| compound | symmetry | case | functional | remark | result |
|---|---|---|---|---|---|
| reaction Rh(acac)(cod)* → Rh(CH3C(O)CHC(CH2)O)(cod)* + H* on Rh(100) | - | acac: acetylacetonate, cod: 1,5-cyclooctadiene | harmonic transition-state theory on r2SCAN+rVV10//rev-vdW-DF2 | the same calculation in rev-vdW-DF2 missed its lab check on barriers | log10 of the forward rate constant in s⁻¹ (200 °C) 8.8; log10 of the forward rate constant in s⁻¹ (300 °C) 9.4; log10 of the forward rate constant in s⁻¹ (400 °C) 9.9; log10 of the reaction probability per collision from the gas (300 °C) 0.0 |
| C | Fd-3m | B on C's site next to a vacancy of C, net spin 2 μB at charge -1 and 1 μB at charge -2 | HISS | the pair isn't bound at some charges; from an extrapolated curve; such barriers missed their lab check, and real ones can be far lower | classical capture barrier from the configuration-coordinate curves (electron capture at charge -1) 1.50 eV |
| the transition state of the gas-phase oxidative addition WCp2 + HBr → WHCp2Br | - | singlet path | ωB97X-D3(BJ) | - | magnitude of the imaginary frequency 601 cm-1; total Hirshfeld charge on the first reactant's atoms -0.21 e |
| pristine InP(110) | - | surface In atom (bonded to 3 P, and to N of the adsorbate; 0.1 Å below the adsorbate-free surface's top heavy atom) beside the adsorbed product of the step NH3 → NH2* + H* (NH3 dissociates at a bond to H), coverage 0.68 per nm² | PBEsol ΔSCF on r2SCAN+rVV10 geometries | its lab check passed, but had no case like this; its calibration, in a metal, may not carry over; the product may have lower forms | core-level In 3d5/2 binding energy (from the vacuum level of the adsorbate-free surface, calibrated to one measured line) 448.83 eV |
| earliest intermediate in the cleavage of the Ge-O bond joining Ge(OGeH3)2(OH) to OGeH3 (a GeO2 cluster model) by aqueous H2O2 that keeps its O-O bond | - | 3 further explicit waters, etchant at 1 mol/L, associative path; at this point: adduct | ωB97M-V/SMD//B3LYP-D4 | - | Ge-O Wiberg bond order (bond to the leaving group) 0.58; intrinsic atomic orbital charge on the central Ge 1.67 e; intrinsic atomic orbital charge on the leaving O -0.92 e |
| initially clean m-WO3(001) after O → 2 Br exchange at 2.8 O sites per nm² | - | removal of one surface atom as WO2Br2(g), 1.08 nm² cell | HSE06//r2SCAN+rVV10 | not checked against measurements; an upper bound | removal energy (at the easiest site found, with any ligands taken from the surface) 2.04 eV |
| single Si atom on free-standing single-layer 1H-WS2 with a monovacancy in the upper S plane | - | at the transition state for passing through | r2SCAN+rVV10 | bonds of the sheet break open | height above the sheet's mid-plane -0.71 Å; Bader charge of Si 1.31 e; magnetic moment in the PAW sphere of Si 0.00 μB; shortest distance from the guest Si to the sheet's S 2.03 Å; shortest distance from the guest Si to the sheet's W 2.22 Å; largest displacement of an atom of the sheet 0.90 Å |
| gaseous Hf(NMe2)2(OEt) | - | name: bis(dimethylamido)(ethoxo)hafnium | binary-encounter-Bethe (BEB) theory on G0W0 levels//ωB97X-D3(BJ) | not checked against measurements | total electron-impact ionization cross section at 50 eV 29.7 Å²; total electron-impact ionization cross section at 70 eV 31.1 Å²; total electron-impact ionization cross section at 100 eV 30.1 Å²; total electron-impact ionization cross section at 200 eV 23.8 Å²; total electron-impact ionization cross section at 500 eV 13.9 Å²; total electron-impact ionization cross section at 1000 eV 8.41 Å² |
| a-InGaZnO (In:Ga:Zn = 2:1:3) | - | O atom (bonded to 2 In and 2 Zn; 3.88 Å from the defect) at interstitial H (charge -1; as a hydroxyl; nearest metals Ga at 2.3 Å, In at 2.7 Å, Zn at 2.7 Å, In at 2.9 Å and In at 3.0 Å) | r²SCAN | such values missed their lab check; a learned potential made the glass; the structure isn't a minimum in HSE06; it may ionize in a larger cell; metals trap two of the electrons, and in HSE06 such forms are almost never as stable as charge +1; the sign means little, as η is near 1 | quadrupole coupling C_Q of ¹⁷O -2.03 MHz; field-gradient asymmetry η 0.95 |
| GaN | - | zinc-iron pair (ZnGa–FeGa), charge 0, spin 2, about C1 symmetry, nucleus: N with 1 Fe at 1.95 Å and 3 Ga at 1.95 to 1.97 Å, 1.95 Å from the atom with the most spin | HSE06 | - | principal ¹⁴N hyperfine value (smallest in size) 5.02 MHz; principal ¹⁴N hyperfine value (middle in size) 6.13 MHz; principal ¹⁴N hyperfine value (largest in size) 10.0 MHz; core-polarization part of the isotropic ¹⁴N hyperfine coupling -1.83 MHz |
| AlN | - | phosphorus interstitial defect (P_i), charge -1 | r2SCAN + T-matrix | not checked against measurements; the defect's scattering is probably a little low; a charged defect's resonance can depend on the cell's size | lowest resonant phonon-scattering frequency (sharp or broad, from the scattering phase shifts) 2.7 THz |
| reaction Cu(acac)2* → Cu(acac)* + acac* on Al-terminated θ-CuAl2(001) precovered with 1.6 acac per nm² | - | 1.83 nm² cell, acac: acetylacetonate | r2SCAN+rVV10//rev-vdW-DF2 | the same calculation in rev-vdW-DF2 missed its lab check on clean surfaces' barriers; the saddle has no imaginary mode on a rigid slab; the surface itself rearranges; the layer rearranges into a higher form than its reference, and a lower one may exist; the saddle is mainly another motion than the bond's breaking; the clean surface's value is doubtful | energy of the transition state less that on the clean surface, both relative to the gas 0.30 eV |
| a shorted capacitor of polar (Pca21) Hf0.5Zr0.5O2 (001) between Ti-ended TiB2(0001) electrodes | - | 8 cation planes thick, ordered alloy, AlB2-type TiB2 strained to fit the film, abrupt single-domain model, polarization counted from cubic fluorite | PBEsol on r2SCAN+rVV10 geometries | not checked against measurements; a band edge is near the Fermi level in r2SCAN+rVV10, so carriers may spill into the film | out-of-plane electric field in the film (negative if it opposes the polarization) -3.2 MV/cm |
| hydroxylated alpha-phase Al2O3 (0001) with 15.3 × 10¹⁴ bridging OH groups per cm² | - | C atom (in C13H17HfO; bonded to H, 2 C and Hf; C-C 1.45 to 1.46 Å, C-Hf 2.49 Å) of the adsorbed product of the step O-H* + Hf(MeCp)2Me(OMe) → O-Hf(MeCp)2(OMe)* + CH4, coverage 0.73 per nm² | r2SCAN ΔSCF on r2SCAN+rVV10 geometries | not checked against measurements; the product may have lower forms | core-level C 1s binding-energy shift (relative to C bonded to H, 2 C and Hf in gaseous Hf(MeCp)2Me(OMe), a mean over 4 such atoms) -2.81 eV; initial-state part of the C 1s shift (relative to C bonded to H, 2 C and Hf in gaseous Hf(MeCp)2Me(OMe), a mean over 4 such atoms) -1.97 eV; final-state (screening) part of the C 1s shift (relative to C bonded to H, 2 C and Hf in gaseous Hf(MeCp)2Me(OMe), a mean over 4 such atoms) -0.84 eV |
| reaction Ni(CH3CH(CH2)NCHCHNCH(CH3)CH3)(iPr-dad)* → Ni(iPr-dad)* + CH3CH(CH2)NCHCHNCH(CH3)CH3* on Al-terminated NiAl(100) | - | iPr-dad: 1,4-diisopropyl-1,4-diazabutadiene | harmonic transition-state theory on r2SCAN+rVV10//rev-vdW-DF2 | the same calculation in rev-vdW-DF2 missed its lab check on barriers; the saddle has no imaginary mode on a rigid slab; DFT didn't follow the whole path | log10 of the forward rate constant in s⁻¹ (200 °C) 2.7; log10 of the forward rate constant in s⁻¹ (300 °C) 4.4; log10 of the forward rate constant in s⁻¹ (400 °C) 5.7; log10 of the backward rate constant in s⁻¹ (300 °C, per site at unit coverages) -5.8 |
| the gas-phase ligand exchange SnH2Cl2 + BH3 → SnH3Cl + BH2Cl | - | - | ωB97X-D3(BJ) | - | Sn-H distance (new bond in the first product) 1.70 Å; Sn-H Mayer bond order (new bond in the first product) 0.94; Hirshfeld charge on the Sn in the first product 0.45 e |